crystal, space group, functional, calculated least direct gap [eV]
Ag2Cd3SiSe6, No. 9, HSE06 hybrid DFT, 1.31
LuHO (lutetium hydride oxide), No. 216, r2SCAN meta-GGA, 4.56